Calculated properties

| Crystal | Case | Functional | Remark | Result |
|---|---|---|---|---|
| gas-phase ion-pair formation e⁻ + Ta(NtBu)(NEt2) → Ta(NEt2)⁻ + NtBu⁺ (rearranged) + e⁻ | - | r²SCAN-D4//ωB97X-D3(BJ) | not checked against measurements | thermodynamic threshold (T = 0 K) 11.49 eV |
| first intermediate in the aqueous cleavage of the Sn-O bond of Sn(CH3)(OH)2-OSn(OH)2CH3 (a cluster model of a tin-oxo resist) by H2O2 (keeping its O-O bond) | 3 further explicit waters, etchant at 1 mol/L, a path on which the metal first binds the new group; at this point: with the bond whole and a new group other than water on the metal | ωB97M-V/SMD//B3LYP-D4 | - | Sn-O Wiberg bond order (bond to the leaving group) 0.64; intrinsic atomic orbital (IAO) charge on the Sn center 1.82 e; net atomic charge of the leaving O from IAO population analysis -1.01 e |
| stepped 4H-SiC(0001) surface with bilayer steps, H-terminated except at the reaction site | reaction BH3(g) → BH2* + H* (dissociative adsorption; BH2 goes to the C atom and H to the Si atom) at an atom of a step's edge and the lower terrace's nearest (bare C and bare Si), 2.62 nm² cell | r²SCAN+rVV10 | - | d(B-C) of the new bond, product 1.55 Å; d(H-Si) of the new bond, product 1.49 Å |
| step SiF* + H* → HF* + Si* on the (111) facet of Rh | - | RPBE//rev-vdW-DF2 | - | activation energy E$_{a}$ (reference: reactants adsorbed separately) 2.31 eV |
| unimolecular gas-phase decomposition of HfCl$_{4}$(AsH$_{3}$) to HfCl$_{4}$ + AsH$_{3}$ | - | PBE0-D3(BJ)//ωB97X-D3(BJ) | not checked against measurements | bond cleavage energy at 0 K 0.33 eV |
| [SbF$_{2}$(OH)(H$_{2}$O)$_{2}$] in water | distorted square pyramidal, singlet | ωB97M-V/SMD//B3LYP-D4 with no outer waters | - | highest occupied MO energy -10.187 eV; LUMO eigenvalue (state may have diffuse character) 0.783 eV; solvation energy from a continuum solvent model -151.6 kJ/mol; μ 13.25 D |
| α-quartz SiO2(10-10) with 7.6 vicinal silanols per nm² | etch step (*O)3Si(OH) + HF(g) + NH3(g) → (*O)2SiF(OH) + *OH + NH3(g) (HF breaking the Si-O back bond, with NH3 as the proton's relay), 1.31 nm² cell | HSE06-D3(BJ)//r²SCAN+rVV10 with a ωB97M-V cluster correction | r2SCAN+rVV10 missed its lab check on barriers | activation barrier relative to the adsorbed reactants 1.46 eV; transition-state energy minus the sum of the isolated reactant energies 0.25 eV; E$_{a}$,rev (from adsorbed products) 0.27 eV |
| reaction Ti(CH3)(Cp)* → Ti(CH3)* + (Cp)* on Si-terminated TiSi(210) (axes b < c < a) | - | RPBE//rev-vdW-DF2 | the saddle has no imaginary mode on a rigid slab; DFT didn't follow the whole path | E$_{TS}$ − E$_{IS}$, with the adsorbed reactant as initial state 1.85 eV |